Calculated properties

Compound & Symmetry & Case & Theory & Remark & Result \\
\hline
zeta-Nb$_{2}$O$_{5}$ & - & zinc-on-niobium substitution (Zn$_\text{Nb}$) & DD-RSH-CAM & a further charge may be stable & most positive thermodynamically stable charge state 3 e; lowest stable defect charge state -3 e \\
tetragonal BaTiO$_{3}$ & P4mm, #99 & germanium-on-titanium substitution (Ge$_\text{Ti}$) & hybrid DFT (HSE06) & the perfect host is probably unstable at 0 K; a further charge may be stable & most positive thermodynamically stable charge state 1 e; lowest stable defect charge state 0.00 e \\
rhombohedral Bi2Te3 & R-3m & P on Te's site, on the 6c site with 3 Bi + 2 Te neighbours at a mean 3.36 Å & DD-RSH-CAM & this method missed its lab check & most positive thermodynamically stable charge state 0.00 e; lowest stable defect charge state -1 e \\
rhombohedral perovskite LaAlO$_{3}$ & - & nickel interstitial (Ni$_\text{i}$) & r2SCAN with HSE06 band edges & a lower state may be missing; a further charge may be stable; the carriers may be the host's own; a charge may not be stable & most positive thermodynamically stable charge state 3 e \\